Computed values

| Crystal | Space group | System | observed | Theory | Vacuum work function [eV] |
|---|---|---|---|---|---|
| monoclinic Ti2Nb2C3 | C2/m | (31-1) surface plane | - | DFT (r2SCAN) | 3.97 |
| Sc2OsCd | Fm-3m | (111) surface | - | DFT (r2SCAN) | 3.39 |
| hexagonal close-packed thulium | - | (10-12) surface plane | Tm (P63/mmc): work function 3.1 eV (polycrystal) | DFT (r2SCAN) | 2.89 |
| cubic V6CoIr | Pm-3 | (111) surface plane | - | DFT (r2SCAN) | 3.90 |
| monoclinic Y3N2 | C2/m | (010) surface plane | - | r2SCAN+rVV10 | 3.23 |
| monoclinic GdMo5O8 | P21/c | (011) surface plane | - | DFT (r2SCAN) | 2.95 |
| Pt2Au | P-3m1 | (01-12) surface | - | RPBE | 5.19 |
| tetragonal W2B (ditungsten boride) | I4/mcm | (101) surface plane | - | DFT (r2SCAN) | 4.37 |
| monoclinic BaGaBi2 | C2/c | (010) surface plane | - | r2SCAN+rVV10 | 3.41 |
| Eu2VO4 | I4/mmm | (101) surface | - | DFT (r2SCAN) | 2.57 |
| cubic Th3TlC | Pm-3m | (111) surface plane | - | r2SCAN+rVV10 | 3.63 |
| Ti2NbSn | Cmcm | (001) surface | - | DFT (r2SCAN) | 4.33 |
| cubic NbMo | Fd-3m | (211) surface plane | - | DFT (r2SCAN) | 3.86 |
| LiTeBr4 | Cccm | (131) surface | - | r2SCAN+rVV10 | 5.90 |
| Ce2Cu2Zn | C2/m | (110) surface | - | DFT (r2SCAN) | 2.80 |
| Fe5Co4Ge | C2/m | (001) surface | - | DFT (r2SCAN) | 4.60 |
| tetragonal Co4Al | I4/m | (211) surface plane | - | DFT (r2SCAN) | 4.39 |
| C40 niobium disilicide | P6422 | (10-10) surface plane | NbSi2 (P6222): work function 4.34 eV | DFT (r2SCAN) | 3.95 |
| monoclinic La2Ir2Si | C2/c | (11-1) surface plane | - | DFT-LDA | 3.12 |
| hexagonal Mg2Co3Si | P63/mmc | (0001) surface plane | - | DFT (r2SCAN) | 3.68 |
| tetragonal BiIn3Te2 | I4/mmm | (211) surface plane | - | DFT (r2SCAN) | 4.41 |
| hexagonal Sc2CSb | P63/mmc | (10-10) surface plane | - | DFT (r2SCAN) | 3.71 |
| rhombohedral Y2Rh3Ge | R-3m | (0001) surface plane | - | DFT (r2SCAN) | 3.00 |
| tetragonal Cu3Au4 | I4/mmm | (103) surface plane | - | RPBE | 4.61 |